First-principles data

compound; system; functional; remark; result
a free-standing (100) film of 10 cation layers cut from tetragonal (P42/nmc) ZrO2; indexed on a 3.6 × 3.6 × 5.2 Å cell, bare; r2SCAN+rVV10; "not checked against measurements; it may have no barrier to the lower form; only metastable"; "mean bond length in cation layer 1 (counted from the surface, mean of both faces) 2.135 Å; mean bond length in cation layer 2 (counted from the surface, mean of both faces) 2.141 Å; mean bond length in cation layer 3 (counted from the surface, mean of both faces) 2.180 Å; mean bond length in cation layer 4 (counted from the surface, mean of both faces) 2.160 Å; mean bond length in cation layer 5 (counted from the surface, mean of both faces) 2.164 Å"
free-standing (111) slab of polar orthorhombic (Pca21) HfO2 with 3 cation layers; polar axis c, 1×2 cell, with 1 × (O²⁻ added on the positive face and O²⁻ taken off on the negative face) per 90 Å² cell; r2SCAN+rVV10; not checked against measurements; "mean bond length in cation layer 1 (counted from the polarization's positive face) 2.119 Å; mean bond length in cation layer 2 (counted from the polarization's positive face) 2.129 Å; mean bond length in cation layer 3 (counted from the polarization's positive face) 2.105 Å"
substrate-free Hf0.5Zr0.5O2 film 5 cation layers thick, cut parallel to the (111) plane of the monoclinic P21/c crystal; Hf and Zr in alternate planes, with 6 H2O taken up on each face per 49 Å² cell; r2SCAN+rVV10; "not checked against measurements; some molecules are loosely bound and turn easily; sensitive to the arrangement of H"; "mean bond length in cation layer 1 (counted from the face with the higher vacuum level) 2.136 Å; mean bond length in cation layer 2 (counted from the face with the higher vacuum level) 2.130 Å; mean bond length in cation layer 3 (counted from the face with the higher vacuum level) 2.132 Å; mean bond length in cation layer 4 (counted from the face with the higher vacuum level) 2.130 Å; mean bond length in cation layer 5 (counted from the face with the higher vacuum level) 2.137 Å"